{"formula": "AlN", "case": "Ti_Al-H_i complex, charge +1, spin 1/2, about Cs symmetry, nucleus: Al with 4 N at 1.86 to 1.98 Å and 1 H at 2.08 Å, 3.07 Å from the atom with the most spin", "xc": "r²SCAN on HSE06 geometries", "remark": "this charge is never the stable one", "quadrupole coupling eQVzz/h of ²⁷Al [MHz]": 12.2, "net spin on the atom (in its Voronoi cell) [electrons]": 0.004}